Calculated properties

Compound & Space group & Case & Method & Result \\
\hline
RbCl$_2$ & I4/mmm, #139 & - & mBEEF & volume 36.9 Å³ per atom \\
Nb3W2Mo & P2/m & +0.75% uniaxial strain along [001] & GGA-PBEsol & lowest optical phonon at the zone centre (negative if imaginary) 106.4 cm⁻¹ \\